Computed values

| Formula | Space group | Case | Method | Remark | Result |
|---|---|---|---|---|---|
| L21 ZrCo₂Sn | - | (110)-oriented surface, 6.6-Å-thick slab | GGA-PBEsol | - | average nearest-neighbor distance ⟨d_NN⟩ 2.571 Å; slab thickness d between the centres of the outermost atoms 4.617 Å; shortest interatomic distance 2.486 Å |
| disilicon dinitride oxide (Si₂N₂O) | - | (110) surface slab, t ≈ 9 Å, outermost N atoms replaced with P | GGA-PBEsol | - | average nearest-neighbor distance ⟨d_NN⟩ 1.707 Å; z_max − z_min of the atomic positions 9.343 Å; distance from a substituted site to the nearest host atom in the film 2.103 Å |
| Ba₃CaBi₄S₈F₄ | - | freestanding sheet | GGA-PBE | - | average nearest-neighbor distance ⟨d_NN⟩ 2.562 Å; z_max − z_min of the atomic positions 11.44 Å; a-axis lattice constant 5.817 Å; avg. distance from Ca to its 4 NNs 2.335 Å; avg. distance from Ba to its 4 NNs 2.656 Å |
| BeFeNiSi | F4̄3m | (110)-oriented surface, 3.8-Å-thick slab | GGA-PBEsol | doubtful | average nearest-neighbor distance ⟨d_NN⟩ 2.264 Å; slab thickness d between the centres of the outermost atoms 2.048 Å; shortest interatomic distance 2.241 Å |
| YTiGe | P4/nmm | (100)-oriented surface, 6.0-Å-thick slab | GGA-PBEsol | - | average nearest-neighbor distance ⟨d_NN⟩ 2.735 Å; slab thickness d between the centres of the outermost atoms 4.019 Å; shortest interatomic distance 2.608 Å |
| Ru2Pt | Immm | (001) surface, 4.1 Å film | GGA-PBEsol | - | average nearest-neighbor distance ⟨d_NN⟩ 2.523 Å; slab thickness d between the centres of the outermost atoms 2.469 Å; shortest interatomic distance 2.469 Å |
| BaClBr | P4/nmm | (100) surface, 9.9 Å film | GGA-PBE | - | average nearest-neighbor distance ⟨d_NN⟩ 3.146 Å; slab thickness d between the centres of the outermost atoms 8.409 Å; shortest interatomic distance 3.094 Å |
| BaGe₃ | P6₃/mmc | (101̄1)-oriented surface, 11.5-Å-thick slab | GGA-PBEsol | - | average nearest-neighbor distance ⟨d_NN⟩ 2.801 Å; slab thickness d between the centres of the outermost atoms 10.35 Å; shortest interatomic distance 2.559 Å |
| RuPt | Pmn21 | (100) surface, 6.8 Å film | r²SCAN | - | average nearest-neighbor distance ⟨d_NN⟩ 2.567 Å; slab thickness d between the centres of the outermost atoms 5.332 Å; shortest interatomic distance 2.438 Å |
| Ni₂InSn | Fm3̄m | (110)-oriented surface, 4.5-Å-thick slab | GGA-PBE | - | average nearest-neighbor distance ⟨d_NN⟩ 2.684 Å; slab thickness d between the centres of the outermost atoms 2.742 Å; shortest interatomic distance 2.668 Å |
| TaNbN₂ | P6̄m2 | (112̄0)-oriented surface, 7.3-Å-thick slab | GGA-PBEsol | - | average nearest-neighbor distance ⟨d_NN⟩ 2.128 Å; slab thickness d between the centres of the outermost atoms 5.692 Å; shortest interatomic distance 2.033 Å |
| Fe₅Co₂ | C2/m | (110)-oriented surface, 7.7-Å-thick slab | GGA-PBEsol | - | average nearest-neighbor distance ⟨d_NN⟩ 2.366 Å; slab thickness d between the centres of the outermost atoms 6.970 Å; shortest interatomic distance 2.333 Å |
| NbVO₅ | Pmn2₁ | (100)-oriented surface, 7.4-Å-thick slab | GGA-PBE | - | average nearest-neighbor distance ⟨d_NN⟩ 1.735 Å; slab thickness d between the centres of the outermost atoms 6.245 Å; shortest interatomic distance 1.606 Å |
| Ca₃Au | Pnma | (100)-oriented surface, 11.7-Å-thick slab | GGA-PBEsol | - | average nearest-neighbor distance ⟨d_NN⟩ 2.982 Å; slab thickness d between the centres of the outermost atoms 10.41 Å; shortest interatomic distance 2.938 Å |
| LaNiBN | P4/nmm | (100)-oriented surface, 5.6-Å-thick slab | LDA | - | average nearest-neighbor distance ⟨d_NN⟩ 1.813 Å; slab thickness d between the centres of the outermost atoms 3.590 Å; shortest interatomic distance 1.369 Å |
| PtPBr | P3m1 | freestanding sheet, 2L | PBE+D3(BJ) | - | average nearest-neighbor distance ⟨d_NN⟩ 2.483 Å; z_max − z_min of the atomic positions 9.095 Å; average interlayer spacing 6.040 Å |
| magnesium telluride (MgTe) | - | (101̄0) surface slab, t ≈ 7 Å, outermost Te atoms replaced with S | GGA-PBE | - | average nearest-neighbor distance ⟨d_NN⟩ 2.761 Å; z_max − z_min of the atomic positions 4.927 Å; distance from a substituted site to the nearest host atom in the film 2.692 Å |
| α-molybdenum digermanide | - | (001)-oriented surface, 17.1-Å-thick slab | GGA-PBEsol | - | average nearest-neighbor distance ⟨d_NN⟩ 2.573 Å; slab thickness d between the centres of the outermost atoms 15.48 Å; shortest interatomic distance 2.518 Å |
| CaPd2As2 | I4/mmm | (100) surface, 6.4 Å film | r²SCAN | - | average nearest-neighbor distance ⟨d_NN⟩ 2.582 Å; slab thickness d between the centres of the outermost atoms 4.713 Å; shortest interatomic distance 2.435 Å |
| Mg₂HgZn₂Te₅ | R3m | (112̄0)-oriented surface, 9.1-Å-thick slab | GGA-PBE | - | average nearest-neighbor distance ⟨d_NN⟩ 2.710 Å; slab thickness d between the centres of the outermost atoms 7.716 Å; shortest interatomic distance 2.618 Å |
| In2PSb | - | (11-20) film, about 8 Å thick (on the ordered crystal's own axes), with N for the outermost P | GGA-PBE | - | average nearest-neighbor distance ⟨d_NN⟩ 2.428 Å; z_max − z_min of the atomic positions 6.928 Å; distance from a substituted site to the nearest host atom in the film 2.182 Å |
| tungsten phosphide (WP) | - | (100) surface slab, t ≈ 11 Å, outermost P atoms replaced with Sb | LDA | - | average nearest-neighbor distance ⟨d_NN⟩ 2.493 Å; z_max − z_min of the atomic positions 11.67 Å; distance from a substituted site to the nearest host atom in the film 2.874 Å |
| HfZrZn | - | (110) surface slab, t ≈ 9 Å, outermost Zn atoms replaced with Mg | GGA-PBEsol | - | average nearest-neighbor distance ⟨d_NN⟩ 2.845 Å; z_max − z_min of the atomic positions 8.808 Å; distance from a substituted site to the nearest host atom in the film 3.063 Å |
| Bi3Sb | Cm | (010) surface, 4.5 Å film | GGA-PBE | - | average nearest-neighbor distance ⟨d_NN⟩ 3.041 Å; slab thickness d between the centres of the outermost atoms 2.727 Å; shortest interatomic distance 3.002 Å |